Computed values

compound  space group  method  density of states within about 0.4 eV of the Fermi level [states/eV per atom]
tetragonal La8Si5As  #82  r²SCAN  0.624